Calculated properties

r2SCAN predicts that Bi1 O6 Pb2 Sc1 (space group Amm2) has a formation energy of -1.75 eV atom⁻¹.